Q: What does HSE06 give for F on O's site next to La on Hf's site in monoclinic HfO2 (P21/c) (charge +1, spin 1/2, on the O site with 3 Hf at a mean 2.08 Å, about C1 symmetry, nucleus: Hf with 7 O at 2.03 to 2.23 Å, 3.11 Å from the atom with the most spin) (remark: the isotropic part lacks core polarization)?
A: The isotropic hyperfine coupling constant of ¹⁷⁷Hf is -7.44 MHz and the ¹⁷⁷Hf dipolar HFC A_dip (A∥ = A_iso + 2A_dip) is -0.34 MHz.